{"compound": "ZrS2IBr", "space_group": "P-1, no. 2", "system": "sheet, 2L", "method": "rev-vdW-DF2", "computed E_gap [eV]": 1.40}
{"compound": "intermetallic Y3Sc7", "space_group": "C2/m, no. 12", "system": "(010) facet, 7.0 Å thick film", "method": "DFT-LDA", "electronic density of states near the Fermi level (within about 0.2 eV) [states/eV per atom]": 2.471}
{"compound": "intermetallic NbW3Mo8", "space_group": "Cmmm, no. 65", "method": "optB88-vdW", "remark": "doubtful: it includes the strain energy of another functional's geometry", "heat of formation [eV per atom]": -0.02}
{"compound": "intermetallic RuAl2", "space_group": "I4/mmm, no. 139", "system": "(001) facet, 8.4 Å thick film", "method": "mTASK", "work function φ [eV]": 2.04}
{"compound": "Hf3Ni4Ge2Si2", "space_group": "C2/m", "system": "Ga substituting for Si, 1 in 6", "method": "GGA-PBEsol", "substitution energy E_sub [eV]": 0.94}
{"compound": "vanadium boride (V3B2)", "space_group": "P4/mbm, no. 127", "system": "arsenic dopant on a vanadium site (12-fold site), substituted fraction x = 1/18", "method": "HSE", "electronic density of states near the Fermi level (within about 0.4 eV) [states/eV per atom]": 0.257}
{"compound": "Mg2Cd2S3Te", "space_group": "R3m", "system": "(11-20) surface, 8.4 Å film", "method": "r²SCAN", "electron affinity [eV]": 3.77}
{"compound": "calcium platinum phosphide (CaPtP)", "space_group": "Pmc21, no. 26", "system": "(110) facet, 3.8 Å thick film", "method": "HSE", "ionization potential (IP) [eV]": 2.78}
{"compound": "intermetallic MgCo4Ga3", "space_group": "R-3m, no. 166", "system": "(11-20) facet, 10.1 Å thick film", "method": "r²SCAN", "electronic density of states near the Fermi level (within about 0.2 eV) [states/eV per atom]": 0.635}
{"compound": "IrSbTe", "space_group": "P213, no. 198", "system": "(001) facet, 6.4 Å thick film", "method": "DFT-LDA", "electron affinity [eV]": 4.61}
{"compound": "intermetallic CaIrGa3", "space_group": "I4mm, no. 107", "system": "(100) facet, 8.4 Å thick film", "method": "optB88-vdW", "electronic density of states near the Fermi level (within about 0.2 eV) [states/eV per atom]": 0.547}
{"compound": "MgCd2STe2", "space_group": "P3m1, no. 156", "method": "r²SCAN", "mh* (harmonic average over directions) [m₀]": 0.318}
{"compound": "K3OBr", "space_group": "P4/mbm, no. 127", "system": "(100) facet, 10.9 Å thick film", "method": "HISS", "electron affinity [eV]": 0.63}
{"compound": "α-RuP4", "space_group": "P21/c", "method": "HSE", "min. internuclear distance [Å]": 2.167}
{"compound": "calcium titanium lead oxide (CaTiPbO5)", "space_group": "P-1, no. 2", "method": "MACE-MPA-0+D3(BJ) (machine-learned potential)", "Voigt–Reuss–Hill shear modulus [GPa]": 55.21, "polycrystalline Young's modulus (Hill) [GPa]": 146.2, "largest normal-mode wavenumber at the simulation cell's Brillouin-zone center [cm-1]": 692.6, "νH": 0.325, "longitudinal wave speed cL in a polycrystal [km/s]": 5.928, "vt (polycrystal) [km/s]": 3.021}
{"compound": "MgPbSnSe3", "space_group": "P3m1", "system": "(11-20) surface, 8.3 Å film", "method": "HSEsol", "computed minimum direct energy gap [eV]": 2.109}
{"compound": "Mg2InN", "system": "(11-20) film, about 8 Å thick (on the ordered crystal's own axes)", "method": "GGA-PBEsol", "remark": "doubtful", "electronic density of states near the Fermi level (within about 0.2 eV) [states/eV per atom]": 0.285}
{"compound": "PtIn2", "space_group": "Fm-3m", "system": "(311) surface, 3.8 Å film", "method": "DFT-LDA", "electronic density of states near the Fermi level (within about 0.2 eV) [states/eV per atom]": 0.721}
{"compound": "intermetallic Ru2Co5", "space_group": "R-3m, no. 166", "system": "(0001) facet, 14.2 Å thick film", "method": "GGA-PBEsol", "electronic density of states near the Fermi level (within about 0.2 eV) [states/eV per atom]": 1.447, "DOS spin polarization near EF [%]": -35.34, "maximum local spin moment [μ_B]": 1.726}
{"compound": "calcium rhodium phosphide (CaRhP)", "space_group": "I41md, no. 109", "system": "(110) facet, 10.2 Å thick film", "method": "HSE", "computed E_gap [eV]": 0.00}
{"compound": "intermetallic Mg6ZnGa", "space_group": "C2/m, no. 12", "system": "neutral magnesium on the zinc site, 32-atom host supercell", "method": "HSE", "electronic density of states near the Fermi level (within about 0.4 eV) [states/eV per atom]": 0.337}
{"compound": "HfZrAu2", "space_group": "P4mm", "system": "neutral O interstitial, 32-atom cell, from the pure elements", "method": "MACE-MPA-0 (machine-learned potential)", "formation energy [eV]": -4.45}
{"compound": "scandium niobium arsenide (ScNbAs)", "space_group": "P4/nmm, no. 129", "method": "r²SCAN", "electronic density of states near the Fermi level (within about 0.4 eV) [states/eV per atom]": 0.598}
{"compound": "intermetallic Ca3PdNi", "space_group": "P21/m, no. 11", "system": "(010) facet, 8.3 Å thick film", "method": "optB88-vdW", "surface energy γ [J m⁻²]": 1.07}
{"compound": "CeCr2CSi2", "space_group": "P4/mmm", "system": "neutral Ce vacancy, 24-atom cell", "method": "AM05", "electronic density of states near the Fermi level (within about 0.4 eV) [states/eV per atom]": 0.996}
{"compound": "MgYNiCu", "space_group": "F-43m", "system": "(110) surface, 6.9 Å film", "method": "HSE", "electronic density of states near the Fermi level (within about 0.2 eV) [states/eV per atom]": 0.547}
{"compound": "In4BiSb3S8", "space_group": "R-3m, no. 166", "method": "r²SCAN", "electronic density of states near the Fermi level (within about 0.4 eV) [states/eV per atom]": 0.159}
{"compound": "strontium copper germanide (SrCu3Ge2)", "space_group": "C2/m, no. 12", "system": "(110) facet, 3.9 Å thick film", "method": "HSE", "work function φ [eV]": 3.35}
{"compound": "In2Ga4Te5Se", "system": "neutral vacancy on the tellurium sublattice (site 5 of 5) in a sheet, 36 atoms per supercell, pure elements as reference", "method": "GGA-PBEsol", "formation energy [eV]": 2.14}
{"compound": "hafnium zirconium titanium telluride (Hf2ZrTiTe8)", "system": "sheet", "method": "TM", "work function φ [eV]": 4.85}
{"compound": "rock-salt indium antimonide", "space_group": "Fm-3m, no. 225", "method": "LAK", "electronic density of states near the Fermi level (within about 0.4 eV) [states/eV per atom]": 0.542}
{"compound": "Al2AsSb", "space_group": "P3m1, no. 156", "system": "(11-20) facet, 10.4 Å thick film", "method": "HSE", "computed E_gap [eV]": 1.68}